{"formula": "Cs2PdC2", "sg": "P-3m1", "case": "temperature: 300", "xc": "PET-OMAD, anharmonic (SCPH) (on a structure that the potential relaxed and DFT didn't)", "lowest static phonon frequency in the supercell at 300 K (SCPH, machine-learned potential) [cm^-1]": 15, "lowest cell-doubling ω_static (SCPH, 300 K, MLIP) [cm^-1]": 21, "static frequency of the lowest Γ-point optical phonon, if polar, at 300 K from SCPH with a machine-learned potential [cm^-1]": 25, "σ^A(300 K) from SCPH using an ML potential": 0.29, "SCPH phonon free energy at 300 K using a machine learning interatomic potential [meV atom⁻¹]": -20.6, "lowest temperature of dynamical stability from SCPH with an MLIP [K]": 0.0}
{"formula": "LiBaI3", "sg": "Cmcm", "case": "temperature: 300", "xc": "PET-OMat, anharmonic (SCPH) (on a structure that the potential relaxed and DFT didn't)", "lowest static phonon frequency in the supercell at 300 K (SCPH, machine-learned potential) [cm^-1]": -42, "lowest cell-doubling ω_static (SCPH, 300 K, MLIP) [cm^-1]": -42, "static frequency of the lowest Γ-point optical phonon, if polar, at 300 K from SCPH with a machine-learned potential [cm^-1]": -33, "σ^A(300 K) from SCPH using an ML potential": 0.52}
{"formula": "tetragonal LiAgBr₂", "sg": "P4̄m2", "case": "temperature: 300", "xc": "PET-OMAD, anharmonic (SCPH) (on a structure that the potential relaxed and DFT didn't)", "lowest static phonon frequency in the supercell at 300 K (SCPH, machine-learned potential) [cm^-1]": 13, "lowest cell-doubling ω_static (SCPH, 300 K, MLIP) [cm^-1]": 20, "static frequency of the lowest Γ-point optical phonon, if polar, at 300 K from SCPH with a machine-learned potential [cm^-1]": 36, "σ^A(300 K) from SCPH using an ML potential": 0.46, "SCPH phonon free energy at 300 K using a machine learning interatomic potential [meV atom⁻¹]": -57.7, "lowest temperature of dynamical stability from SCPH with an MLIP [K]": 0.0}
{"formula": "rhombohedral Ba₂NF", "sg": "R3̄m", "case": "temperature: 300", "xc": "PET-OMAD, anharmonic (SCPH) (on a structure that the potential relaxed and DFT didn't)", "lowest static phonon frequency in the supercell at 300 K (SCPH, machine-learned potential) [cm^-1]": 22, "lowest cell-doubling ω_static (SCPH, 300 K, MLIP) [cm^-1]": 22, "σ^A(300 K) from SCPH using an ML potential": 0.41, "SCPH phonon free energy at 300 K using a machine learning interatomic potential [meV atom⁻¹]": -41.9, "lowest temperature of dynamical stability from SCPH with an MLIP [K]": 0.0}
{"formula": "chalcopyrite-type ZnSnSb₂", "case": "temperature: 300", "xc": "PET-MAD, anharmonic (SCPH), on a structure that the potential relaxed and DFT didn't", "lowest static phonon frequency in the supercell at 300 K (SCPH, machine-learned potential) [cm^-1]": 28, "lowest cell-doubling ω_static (SCPH, 300 K, MLIP) [cm^-1]": 39, "static frequency of the lowest Γ-point optical phonon, if polar, at 300 K from SCPH with a machine-learned potential [cm^-1]": 54, "σ^A(300 K) from SCPH using an ML potential": 0.20, "SCPH phonon free energy at 300 K using a machine learning interatomic potential [meV atom⁻¹]": -46.6, "lowest temperature of dynamical stability from SCPH with an MLIP [K]": 0.0}
{"formula": "cubic Cs₂NaBi", "sg": "F4̄3m", "case": "temperature: 300", "xc": "PET-OMAD, anharmonic (SCPH) (on a structure that the potential relaxed and DFT didn't)", "lowest static phonon frequency in the supercell at 300 K (SCPH, machine-learned potential) [cm^-1]": 13, "lowest cell-doubling ω_static (SCPH, 300 K, MLIP) [cm^-1]": 19, "static frequency of the lowest Γ-point optical phonon, if polar, at 300 K from SCPH with a machine-learned potential [cm^-1]": 47, "σ^A(300 K) from SCPH using an ML potential": 0.34, "SCPH phonon free energy at 300 K using a machine learning interatomic potential [meV atom⁻¹]": -100.2, "lowest temperature of dynamical stability from SCPH with an MLIP [K]": 0.0}
{"formula": "tetragonal Na₂Li₂Ag₂Se₃", "sg": "I4mm", "case": "temperature: 300", "xc": "PET-MAD, anharmonic (SCPH), on a structure that the potential relaxed and DFT didn't", "lowest static phonon frequency in the supercell at 300 K (SCPH, machine-learned potential) [cm^-1]": 15, "lowest cell-doubling ω_static (SCPH, 300 K, MLIP) [cm^-1]": 22, "static frequency of the lowest Γ-point optical phonon, if polar, at 300 K from SCPH with a machine-learned potential [cm^-1]": 40, "σ^A(300 K) from SCPH using an ML potential": 0.38, "SCPH phonon free energy at 300 K using a machine learning interatomic potential [meV atom⁻¹]": -36.9, "lowest temperature of dynamical stability from SCPH with an MLIP [K]": 0.0}
{"formula": "LiCd4P3", "sg": "R-3m", "case": "temperature: 300", "xc": "PET-OMAD, anharmonic (SCPH) (on a structure that the potential relaxed and DFT didn't)", "lowest static phonon frequency in the supercell at 300 K (SCPH, machine-learned potential) [cm^-1]": -24, "lowest cell-doubling ω_static (SCPH, 300 K, MLIP) [cm^-1]": -24, "static frequency of the lowest Γ-point optical phonon, if polar, at 300 K from SCPH with a machine-learned potential [cm^-1]": -15, "σ^A(300 K) from SCPH using an ML potential": 0.47}
{"formula": "monoclinic CaSn₂Ge₂Te₅", "sg": "C2/m", "case": "temperature: 300", "xc": "PET-OMAD, anharmonic (SCPH) (on a structure that the potential relaxed and DFT didn't)", "lowest static phonon frequency in the supercell at 300 K (SCPH, machine-learned potential) [cm^-1]": -12, "lowest cell-doubling ω_static (SCPH, 300 K, MLIP) [cm^-1]": 11, "static frequency of the lowest Γ-point optical phonon, if polar, at 300 K from SCPH with a machine-learned potential [cm^-1]": -12, "σ^A(300 K) from SCPH using an ML potential": 0.40, "SCPH phonon free energy at 300 K using a machine learning interatomic potential [meV atom⁻¹]": -70.3, "lowest temperature of dynamical stability from SCPH with an MLIP [K]": 410}
{"formula": "cubic AgF", "sg": "Fm3̄m", "case": "temperature: 300", "xc": "PET-MAD, anharmonic (SCPH) (on a structure that the potential relaxed and DFT didn't)", "lowest static phonon frequency in the supercell at 300 K (SCPH, machine-learned potential) [cm^-1]": -22, "lowest cell-doubling ω_static (SCPH, 300 K, MLIP) [cm^-1]": -22, "static frequency of the lowest Γ-point optical phonon, if polar, at 300 K from SCPH with a machine-learned potential [cm^-1]": 167, "σ^A(300 K) from SCPH using an ML potential": 0.60, "lowest temperature of dynamical stability from SCPH with an MLIP [K]": 450}
{"formula": "cubic K₂SnSeO₆", "sg": "Fm3̄m", "case": "temperature: 300", "xc": "PET-OMAD, anharmonic (SCPH), on a structure that the potential relaxed and DFT didn't", "lowest static phonon frequency in the supercell at 300 K (SCPH, machine-learned potential) [cm^-1]": 80, "lowest cell-doubling ω_static (SCPH, 300 K, MLIP) [cm^-1]": 93, "σ^A(300 K) from SCPH using an ML potential": 0.31, "SCPH phonon free energy at 300 K using a machine learning interatomic potential [meV atom⁻¹]": 21.2, "lowest temperature of dynamical stability from SCPH with an MLIP [K]": 0.0}
{"formula": "rhombohedral Sr₂Y₂P₃H", "sg": "R3̄m", "case": "temperature: 300", "xc": "PET-OMat, anharmonic (SCPH), on a structure that the potential relaxed and DFT didn't", "lowest static phonon frequency in the supercell at 300 K (SCPH, machine-learned potential) [cm^-1]": 19, "lowest cell-doubling ω_static (SCPH, 300 K, MLIP) [cm^-1]": 19, "σ^A(300 K) from SCPH using an ML potential": 0.22, "SCPH phonon free energy at 300 K using a machine learning interatomic potential [meV atom⁻¹]": -7.6, "lowest temperature of dynamical stability from SCPH with an MLIP [K]": 0.0}
{"formula": "rhombohedral TlAgF₄", "sg": "R3̄m", "case": "temperature: 300", "xc": "PET-OMAD, anharmonic (SCPH) (on a structure that the potential relaxed and DFT didn't)", "lowest static phonon frequency in the supercell at 300 K (SCPH, machine-learned potential) [cm^-1]": 29, "lowest cell-doubling ω_static (SCPH, 300 K, MLIP) [cm^-1]": 29, "static frequency of the lowest Γ-point optical phonon, if polar, at 300 K from SCPH with a machine-learned potential [cm^-1]": 56, "σ^A(300 K) from SCPH using an ML potential": 0.41, "SCPH phonon free energy at 300 K using a machine learning interatomic potential [meV atom⁻¹]": -20.9, "lowest temperature of dynamical stability from SCPH with an MLIP [K]": 0.0}
{"formula": "cubic Ba₄Cu₃Si₂₀", "sg": "Pm3̄n", "case": "temperature: 300", "xc": "PET-OMat, anharmonic (SCPH), on a structure that the potential relaxed and DFT didn't", "lowest static phonon frequency in the supercell at 300 K (SCPH, machine-learned potential) [cm^-1]": 46, "lowest cell-doubling ω_static (SCPH, 300 K, MLIP) [cm^-1]": 46, "anharmonicity measure σ including zero-point motion at 300 K from SCPH with a machine-learned potential": 0.23, "SCPH phonon free energy at 300 K using a machine learning interatomic potential [meV atom⁻¹]": 0.0, "anharmonicity measure σ^A at 300 K without zero-point motion (SCPH, machine-learned potential)": 0.22}